With PET-OMAD-S (machine-learned potential), we obtain for AlAgGeSe4 [#82] a lowest zone-centre optic mode frequency (negative when imaginary) of 51.52 cm^-1.